DFT results

Compound, Space group, System, Method, Remark, Result, experiment
Zn2Fe2OTe3, "P-4m2, No. 115", -, DFT-r2SCAN, -, shear modulus 20 GPa; E-modulus 55 GPa, -
Ti2ZnN, "Cmcm, No. 63", -, DFT-r2SCAN, -, logarithmic moment ω_log of the Eliashberg spectral function at the r2SCAN level 24.1 meV; r2SCAN London penetration depth λ_L in the clean limit 77 nm; ξ_clean (r²SCAN) 336 nm; r2SCAN-calculated λ × mean-squared phonon energy 540 meV², -
Sr4PI5, "C2/m, No. 12", -, DFT-r2SCAN, -, bulk elastic modulus 17 GPa, -
Mn6Si2B, "P-62m, No. 189", (10-10) facet, DFT-r2SCAN, -, work function φ 4.14 eV, -
Hg2CdZnS4, "I-42m, No. 121", -, DD-r²SCANH with spin-orbit coupling, -, theoretical E_gap 1.57 eV, -
CdAlSbTe, "R3m, No. 160", (11-20) facet, DFT-r2SCAN, -, ionization energy 5.29 eV, -
Zr2Ir, "I4/mcm, No. 140", -, DFT-r2SCAN, -, relative mass taken up as H2 in the first step 0.18 %, -
Zn(IO3)2, "P21, No. 4", -, r²SCAN+U+rVV10, -, density ρ 5.38 g/cm³, Zn(IO3)2 (phase not stated): density = 5.063 g/cm³ (278 K)
Ti6Ge5, "Ibam, No. 72", (001) facet, DFT-r2SCAN, -, work function φ 3.55 eV, -
Li2BaSiTe4, "I-42m, No. 121", -, r²SCAN+rVV10, -, density ρ 4.59 g/cm³; E_hull (compound itself excluded from the hull) -16 meV/atom; cohesive energy per atom 3.58 eV/atom, -
Ni5SnAs, "P4/mmm, No. 123", -, DFT-r2SCAN, -, net magnetic moment μ 0.00 μB per atom, -
inverse Heusler Mn2RuGa, -, -, DFT-r2SCAN, -, net magnetic moment μ 0.00 μB per atom, "Mn2RuGa (C1b, F-43m): saturation moment per atom = 0.1 μB (cubic film)"
LaNiPt3B, "P6/mmm, No. 191", -, DFT-r2SCAN, -, bulk elastic modulus 184 GPa, -
Mn2FeB2, "Cmmm, No. 65", (041) facet, DFT-r2SCAN, -, work function φ 4.65 eV, -
MgSe2O5, Pbcn, -, diffusion Monte Carlo on cohesion (with LDA's fixed nodes), -, DMC atomization energy per atom 3.87 eV/atom, -
Co2Sn3S3, "R-3, No. 148", "(10-11) facet, no spin", DFT-r2SCAN, -, surface energy σ 0.92 J/m2, -
Ca5V3O12, "P212121, No. 19", -, r²SCAN+U, -, bulk elastic modulus 57 GPa, -
monoclinic AlNbO4, -, -, "G0W0@r²SCAN, before the exciton", -, theoretical G0W0 band gap without excitonic effects 5.93 eV, -
La2Ni2Ge, "Immm, No. 71", -, DFT-r2SCAN, -, bulk elastic modulus 87 GPa, -
defect chalcopyrite CdGa2Te4, I-4, -, DFT-r2SCAN, -, E_f -0.47 eV/atom, -
SrMn2F6, "P-31m, No. 162", -, r²SCAN+U, the magnetic order is undecided, net magnetic moment μ 1.11 μB per atom, -
ZrMnSi2, "Immm, No. 71", (101) facet, DFT-r2SCAN, -, work function φ 3.36 eV, -
Li2CdGeO4, Pmn21, -, DFT-r2SCAN, -, net magnetic moment μ 0.00 μB per atom, -
Sc5Al, "Cmmm, No. 65", -, DFT-r2SCAN, -, highest magnetic moment on any atom 0.42 Bohr magnetons; volume magnetization μ_0M 0.00 T; abs(P(E_F)) 0.00 %; energy change from FM to the most stable non-FM ordering -7 meV per magnetic atom, -
CsTe2S4, "P21/c, No. 14", -, DFT-r2SCAN, -, average volume per atom 36.9 Å³/atom, -
Na2Mn3O7, "P-1, No. 2", -, r²SCAN+U, -, shear modulus 34 GPa; E-modulus 90 GPa, -
CaCd2P2, "P-3m1, No. 164", -, DFT-r2SCAN, -, density ρ 4.84 g/cm³; E_hull (compound itself excluded from the hull) -102 meV/atom; cohesive energy per atom 2.92 eV/atom, "density = 4.87 g/cm³ (CaAl2Si2 type, X-ray density, X-ray diffraction)"
KLiBeH4, Pnma, -, DFT-r2SCAN, -, theoretical E_gap 4.56 eV, -
Cu2ZnGeSe2S2, Pmn21, -, DFT-r2SCAN, -, E_f -0.50 eV/atom, -
CuVP2S6, P1, -, r²SCAN+rVV10, -, average volume per atom 19.3 Å³/atom, -
HfVW, "Imma, No. 74", (031) facet, DFT-r2SCAN, -, work function φ 3.63 eV, -
pilsenite (Bi4Te3), -, -, r²SCAN+D4, -, bulk elastic modulus 34 GPa, -